Simulation summary

With PET-OMat-S (machine-learned potential), we obtain for In₂NAs in P3m1 ((0001) plane strained biaxially by +0.75%) an average volume per atom of 22.5 A^3/atom.
Calculations on TiTaSi₂ in R3̄m with DFT (PBE) yield a ⟨ρλ⟩ (orientational average) of 11.92 10⁻¹⁶ Ω m², a basal-plane ρλ of 11.45 10⁻¹⁶ Ω m², a ρλ along the c-axis of 12.99 10⁻¹⁶ Ω m², a Hill-averaged Poisson ratio of 0.344, a longitudinal wave velocity of the polycrystalline aggregate of 5.289 km/s and an aggregate shear-wave velocity VS of 2.578 km/s.